{"formula": "F on S's site beside a vacancy of S across the layer in free-standing monolayer 2H-MoS2", "xc": "r2SCAN+rVV10", "remark": "not checked against measurements", "pairing energy (positive if bound) for neutral pair from neutral constituents [eV]": 0.32}
{"formula": "Ta on W's site beside an adatom of H in free-standing monolayer 2H-WSe2", "xc": "r2SCAN+rVV10", "remark": "the same atoms are lower as another defect; not checked against measurements", "pairing energy (positive if bound) for neutral pair from neutral constituents [eV]": 1.37}